## CuNi6Nb in P-6m2, no. 187
DFT (r2SCAN) results
ε2 at 0.5 eV excluding the intraband (Drude) term: 131
ε2 at 0.75 eV excluding the intraband (Drude) term: 77
ε2 at 1 eV excluding the intraband (Drude) term: 54
ε2 at 1.25 eV excluding the intraband (Drude) term: 44
ε2 at 1.5 eV excluding the intraband (Drude) term: 39
ε2 at 2 eV excluding the intraband (Drude) term: 31

## SnAu2Ag5 in Pbam, no. 55
DFT (r2SCAN) results
ε2 at 0.5 eV excluding the intraband (Drude) term: 129
ε2 at 0.75 eV excluding the intraband (Drude) term: 63
ε2 at 1 eV excluding the intraband (Drude) term: 35
ε2 at 1.25 eV excluding the intraband (Drude) term: 23
ε2 at 1.5 eV excluding the intraband (Drude) term: 17
ε2 at 2 eV excluding the intraband (Drude) term: 12

## RhSrSi in P4/nmm, no. 129
r2SCAN+rVV10 results
ε2 at 3 eV excluding the intraband (Drude) term: 6.7
ε2 at 5 eV excluding the intraband (Drude) term: 4.5

## AlLa2Ge3 in Imm2, no. 44
DFT (r2SCAN) results
ε2 at 3 eV excluding the intraband (Drude) term: 16
ε2 at 5 eV excluding the intraband (Drude) term: 10

## BiZn3Ba3 in P6_3/m, no. 176
DFT (r2SCAN) results
ε2 at 3 eV excluding the intraband (Drude) term: 9.1
ε2 at 5 eV excluding the intraband (Drude) term: 4.7

## Sn3Pt2PdY2La in Amm2, no. 38
DFT (r2SCAN) results
ε2 at 0.5 eV excluding the intraband (Drude) term: 27
ε2 at 0.75 eV excluding the intraband (Drude) term: 19
ε2 at 1 eV excluding the intraband (Drude) term: 32
ε2 at 1.25 eV excluding the intraband (Drude) term: 27
ε2 at 1.5 eV excluding the intraband (Drude) term: 29
ε2 at 2 eV excluding the intraband (Drude) term: 21

## La6SiAs2Se3 in C2/m
r2SCAN+rVV10 results
ε2 at 0.5 eV excluding the intraband (Drude) term: 1.6
ε2 at 0.75 eV excluding the intraband (Drude) term: 0.91
ε2 at 1 eV excluding the intraband (Drude) term: 1.5
ε2 at 1.25 eV excluding the intraband (Drude) term: 3.5
ε2 at 1.5 eV excluding the intraband (Drude) term: 4.7
ε2 at 2 eV excluding the intraband (Drude) term: 4.1

## Al9Ni3Mg in C2/m, no. 12
DFT (r2SCAN) results
ε2 at 3 eV excluding the intraband (Drude) term: 18
ε2 at 5 eV excluding the intraband (Drude) term: 7.1

## ScRu4Sn3 in I4/mmm
DFT (r2SCAN) results
ε2 at 0.5 eV excluding the intraband (Drude) term: 11
ε2 at 0.75 eV excluding the intraband (Drude) term: 4.5
ε2 at 1 eV excluding the intraband (Drude) term: 8.5
ε2 at 1.25 eV excluding the intraband (Drude) term: 13
ε2 at 1.5 eV excluding the intraband (Drude) term: 15
ε2 at 2 eV excluding the intraband (Drude) term: 19

## Ni16Hf6Ge7 in Fm-3m, no. 225
DFT (r2SCAN) results
ε2 at 3 eV excluding the intraband (Drude) term: 13
ε2 at 5 eV excluding the intraband (Drude) term: 8.4

## Fe12CrGe3 in Pm-3m, no. 221
DFT (r2SCAN) results
ε2 at 3 eV excluding the intraband (Drude) term: 13
ε2 at 5 eV excluding the intraband (Drude) term: 8.2

## Pb2Mg2Ba in P4/nmm, no. 129
DFT (r2SCAN) results
ε2 at 0.5 eV excluding the intraband (Drude) term: 12
ε2 at 0.75 eV excluding the intraband (Drude) term: 7.9
ε2 at 1 eV excluding the intraband (Drude) term: 6.2
ε2 at 1.25 eV excluding the intraband (Drude) term: 8.9
ε2 at 1.5 eV excluding the intraband (Drude) term: 14
ε2 at 2 eV excluding the intraband (Drude) term: 18

## B2 CdLa
DFT (r2SCAN) results
ε2 at 0.5 eV excluding the intraband (Drude) term: 27
ε2 at 0.75 eV excluding the intraband (Drude) term: 32
ε2 at 1 eV excluding the intraband (Drude) term: 35
ε2 at 1.25 eV excluding the intraband (Drude) term: 32
ε2 at 1.5 eV excluding the intraband (Drude) term: 23
ε2 at 2 eV excluding the intraband (Drude) term: 18

## ScHfPt4Ga2 in P-6m2
DFT (r2SCAN) results
ε2 at 3 eV excluding the intraband (Drude) term: 16
ε2 at 5 eV excluding the intraband (Drude) term: 8.5

## ZrScAs2 in P4/mmm, no. 123
DFT (r2SCAN) results
ε2 at 0.5 eV excluding the intraband (Drude) term: 9.4
ε2 at 0.75 eV excluding the intraband (Drude) term: 8.0
ε2 at 1 eV excluding the intraband (Drude) term: 8.6
ε2 at 1.25 eV excluding the intraband (Drude) term: 7.5
ε2 at 1.5 eV excluding the intraband (Drude) term: 7.9
ε2 at 2 eV excluding the intraband (Drude) term: 9.1

## Ta8W2Ru in C2/m
DFT (r2SCAN) results
ε2 at 0.5 eV excluding the intraband (Drude) term: 79
ε2 at 0.75 eV excluding the intraband (Drude) term: 49
ε2 at 1 eV excluding the intraband (Drude) term: 41
ε2 at 1.25 eV excluding the intraband (Drude) term: 36
ε2 at 1.5 eV excluding the intraband (Drude) term: 30
ε2 at 2 eV excluding the intraband (Drude) term: 26

## Sc4BiSe2 in Cmcm
DFT (r2SCAN) results
ε2 at 3 eV excluding the intraband (Drude) term: 9.6
ε2 at 5 eV excluding the intraband (Drude) term: 7.2

## AlGa2Zn9 in P4/mmm, no. 123
DFT (r2SCAN) results
ε2 at 3 eV excluding the intraband (Drude) term: 10
ε2 at 5 eV excluding the intraband (Drude) term: 1.5

## In2Y6O in Fm-3m, no. 225
DFT (r2SCAN) results
ε2 at 0.5 eV excluding the intraband (Drude) term: 26
ε2 at 0.75 eV excluding the intraband (Drude) term: 30
ε2 at 1 eV excluding the intraband (Drude) term: 26
ε2 at 1.25 eV excluding the intraband (Drude) term: 24
ε2 at 1.5 eV excluding the intraband (Drude) term: 28
ε2 at 2 eV excluding the intraband (Drude) term: 17

## SnCu3O4 in I-42m, no. 121
r2SCAN+U results
ε2 at 0.5 eV excluding the intraband (Drude) term: 14
ε2 at 0.75 eV excluding the intraband (Drude) term: 15
ε2 at 1 eV excluding the intraband (Drude) term: 9.6
ε2 at 1.25 eV excluding the intraband (Drude) term: 4.1
ε2 at 1.5 eV excluding the intraband (Drude) term: 3.5
ε2 at 2 eV excluding the intraband (Drude) term: 2.3

## SnAgSr in Imm2, no. 44
DFT (r2SCAN) results
ε2 at 0.5 eV excluding the intraband (Drude) term: 15
ε2 at 0.75 eV excluding the intraband (Drude) term: 5.0
ε2 at 1 eV excluding the intraband (Drude) term: 5.2
ε2 at 1.25 eV excluding the intraband (Drude) term: 9.5
ε2 at 1.5 eV excluding the intraband (Drude) term: 11
ε2 at 2 eV excluding the intraband (Drude) term: 23

## La2PdGa3Al4 in P-4m2
DFT (r2SCAN) results
ε2 at 3 eV excluding the intraband (Drude) term: 17
ε2 at 5 eV excluding the intraband (Drude) term: 7.5

## Y3Ir5B2 in P4/mbm
DFT (r2SCAN) results
ε2 at 3 eV excluding the intraband (Drude) term: 12
ε2 at 5 eV excluding the intraband (Drude) term: 9.4

## MoNb2B6 in P6/mmm, no. 191
DFT (r2SCAN) results
ε2 at 0.5 eV excluding the intraband (Drude) term: 247
ε2 at 0.75 eV excluding the intraband (Drude) term: 68
ε2 at 1 eV excluding the intraband (Drude) term: 34
ε2 at 1.25 eV excluding the intraband (Drude) term: 24
ε2 at 1.5 eV excluding the intraband (Drude) term: 20
ε2 at 2 eV excluding the intraband (Drude) term: 23